DFT results

With r²SCAN+rVV10, we obtain for InGaTe3 in Cc a density of 5.62 g/cm³, an energy above competing phases of 3 meV/atom and a cohesive energy of 3.04 eV/atom.

Calculations on Y8Sc23RuO48 in P2 with r2SCAN meta-GGA (remark: the magnetic order is undecided) yield a largest atomic moment of 0.64 μB, a magnetisation of 0.01 T and a lead of parallel spins over the best other order of 0.0 meV per magnetic atom.

With r2SCAN meta-GGA, we obtain for ScInTe3 in R3m a shear modulus of 12 GPa and a Young's modulus of 29 GPa.

With r2SCAN meta-GGA, we obtain for the Va_O⁰ defect in NaDyO2 in C2/c (O-rich) a formation energy of 7.11 eV.

With r2SCAN meta-GGA, we obtain for Sc10As3Se3 in P-62m a volume of 19.3 Å³/atom.

With r2SCAN meta-GGA, we obtain for the (20-1) surface of Y8MnSc18N27 in C2/m (remark: may be polar) a surface energy of 1.68 J/m2.

With r2SCAN meta-GGA, we obtain for Ce2(CN2)3 in C2/m (remark: the magnetic order is undecided) a magnetic moment of 0.18 μB/atom.

Calculations on RbHCl2 in I4/mcm with r²SCAN+rVV10 yield a calculated band gap of 6.16 eV.

Calculations on a (110) slab of K2CuCl5 in Pnma with r²SCAN+rVV10 yield a surface energy of 0.25 J/m2.

With the study of a defect (r²SCAN, against HSE06's band edges), we obtain for the Al_i defect in Sr5Ga6O14 in P21/c a defect's formation energy in mid-gap, under the growth that favours it of 1.22 eV and an interstitial's formation energy in mid-gap, from its element of -1.83 eV.

Calculations on oxygen difluoride in Aea2 with r²SCAN+rVV10 yield a shear modulus of 4 GPa and a Young's modulus of 10 GPa.

With r²SCAN+U, we obtain for CaCr(PO4)2 in C2/m a volume of 11.7 Å³/atom.